First-principles data

Al2S3 [R3m]
functional: HSE06+D3
calculated smallest direct gap: 3.33 eV
experiment: Al2S3 (α, P61): band gap = 4.1 eV (300 K)

ZnBeO2 [P41212]
functional: HSE06
calculated smallest direct gap: 4.60 eV